DFT results

Task: estimate the HSE06 result for F_O in amorphous In-Ga-Zn-O (In:Ga:Zn = 2:3:1) (O site, d(O–Ga) = 1.84, 1.85 Å and d(O–In) = 2.16 Å in the pristine structure, EF = E_CBM, chemical potentials from ½F2 and ½O2) (remark: a learned potential made the glass; not checked against measurements; one site in one model).
Answer: energy of formation for charge state +1 -0.09 eV

Q: What does r2SCAN give for a Ga vacancy near the interface of Al2O3 on GaN(0001) (3.4 Å into the GaN from interface 1, the Ga face, (0001), of GaN against Al2O3, at a site bonded to 4 N, Fermi level at the VBM of GaN, against α-Ga) (remark: one site in one model; not converged with the cell's size; not checked against measurements)?
A: The formation energy for a defect charge of -3 is 10.99 eV.

Q: What does r2SCAN give for substitutional hydrogen on an oxygen site, H_O, in amorphous indium gallium zinc oxide (In:Ga:Zn = 4:2:3) (mean over sites, EF = Ec, versus ½O2 and ½H2) (remark: a learned potential made the glass; not checked against measurements; some of its traps are shallow in r2SCAN, and may ionise in a larger cell)?
A: The energy of formation for charge state -1 is 5.03 eV.

Q: What does rev-vdW-DF2 give for CoH on the Si-terminated (111) surface of CoSi2 (remark: this method missed its lab check)?
A: The formation energy from bulk Co and gaseous H2 is -0.45 eV.

Task: estimate the DD-PBE0 result for O vacancy in low-density a-InGaZnO4 (density 5.53 g/cm³) (mean across sites, EF at CBM, reservoir ½O2) (remark: a learned potential made the glass; not checked against measurements).
Answer: energy of formation for charge state +2 4.53 eV

Q: What does HISS give for F on O's site in amorphous In-Ga-Zn oxide (In:Ga:Zn = 1:2:1) (at an O site originally bonded to Zn at 1.87 Å, Zn at 1.91 Å, In at 1.99 Å, Fermi level at the conduction band minimum, against ½F2 and ½O2) (remark: a learned potential made the glass; not checked against measurements; one site in one model)?
A: The energy of formation for charge state +1 is -0.11 eV.

Task: estimate the HISS result for H_O in a-GaZnO (Ga:Zn = 1:5) (mean over sites, EF = Ec, versus ½O2 and ½H2) (remark: a learned potential made the glass; not checked against measurements; some of its traps are shallow in r2SCAN, and may ionise in a larger cell).
Answer: energy of formation for charge state -1 4.40 eV

Task: estimate the DD-PBE0 result for a single H2O inserted into amorphous In-Ga-Zn oxide (5:1:3 cation ratio) as an intact molecule or an OH pair (at a site beside a void where it rests at charge 0 as two hydroxyls, with O bonded to Zn at 2.03 Å, In at 2.22 Å, In at 2.31 Å, and O bonded to In at 2.13 Å, In at 2.16 Å, In at 2.43 Å, Fermi level at the conduction band minimum, against water vapour) (remark: a learned potential made the glass; not checked against measurements, and a related check on crystals missed; without dispersion; one site in one model).
Answer: energy of formation for charge state 0 -1.32 eV

Task: estimate the r2SCAN+rVV10//rev-vdW-DF2 result for SiClN(CH3)2 adsorbed on Si-terminated MnP-type RhSi(011) (axes b < a < c) (remark: the same calculation in rev-vdW-DF2 missed its lab check).
Answer: ΔEf (references: CH4(g), NH3(g), SiH4(g), HCl(g), H2(g)) -1.33 eV

Q: What does rev-vdW-DF2 give for surface-bound cyclo-CH2CH2CHCHCH on Si-terminated, (210)-oriented TiSi (unit cell with b < c < a) (remark: this method missed its lab check)?
A: The formation energy w.r.t. CH4(g) + H2(g) is 4.63 eV.

Task: estimate the r2SCAN+rVV10//rev-vdW-DF2 result for adsorbed SiClF2 on Si-terminated tetragonal WSi2(112) (remark: the same calculation in rev-vdW-DF2 missed its lab check).
Answer: formation energy ΔEf with respect to gaseous HF, SiH4, HCl and H2 -4.54 eV

Task: estimate the r2SCAN+rVV10//rev-vdW-DF2 result for CHCCC adsorbed on θ-CuAl2(001) with Al termination (remark: the same calculation in rev-vdW-DF2 missed its lab check).
Answer: formation energy w.r.t. CH4(g) + H2(g) 6.68 eV

Q: What does RPBE//rev-vdW-DF2 give for CH3CH(C)NCHCNC(CH)CH2 adsorbed on Ni(111) (remark: the same calculation in rev-vdW-DF2 missed its lab check)?
A: The formation energy relative to CH4(g), NH3(g) and H2(g) is 13.63 eV.

Q: What does rev-vdW-DF2 give for (CH3)3CN-precovered Mo(110) (1.7 (CH3)3CN per nm²) with adsorbed NH2NH (1.75 nm² surface supercell) (remark: this method missed its lab check on clean surfaces)?
A: The formation energy w.r.t. NH3(g) + H2(g) is -0.33 eV.

Q: What does HSE06 give for a-HfO2/a-InGa3Zn2O8 interface with a nearby oxygen vacancy (a-HfO2 side, 4.2 Å from interface 2, site with 3 Hf nearest neighbors, Fermi level at the valence band maximum of a-InGa3Zn2O8, O2 molecule reference) (remark: one site in one model; not converged with the cell's size; a lower structure may be missing; not checked against measurements)?
A: The formation energy for a defect charge of +2 is -1.59 eV.

Q: What does RPBE//rev-vdW-DF2 give for the Al(CH3) adsorbate on the Al3Sc(111) slab with mixed Al–Sc termination and a pre-existing C adlayer of 9.5 atoms/nm² (1.16 nm² surface supercell) (remark: the same calculation in rev-vdW-DF2 missed its lab check on clean surfaces; the surface itself rearranges; the layer rearranges into a higher form than its reference, and a lower one may exist; the layer has a lower arrangement that the search missed; may include a further rebuilding of the surface)?
A: The formation energy relative to Al(s), CH4(g) and H2(g) is -0.32 eV and the change in adsorbate binding energy from the clean surface (positive = weakened, negative = strengthened) is -0.60 eV.